{"formula": "substitutional Si on an Al site at the metastable Al-terminated θ-CuAl2(001)/Ta-terminated WC-type TaN(0001) coincidence interface", "case": "most stable site, one solute atom per 1.08 nm², matched at 3:15 surface cells, rotated by 15°, TaN strained by 0.1% and -3.7%", "xc": "DFT (r2SCAN)", "remark": "an idealized interface, with no sites tried inside the TaN; the clean interface may be only metastable", "shortest Si-Cu distance from the solute [Å]": 2.22, "shortest Si-Ta distance from the solute [Å]": 2.60, "shortest Si-Al distance from the solute [Å]": 2.76, "Hirshfeld magnetic moment of the Si solute [μB]": 0.00, "Voronoi volume of the Si solute [Å³]": 15.8}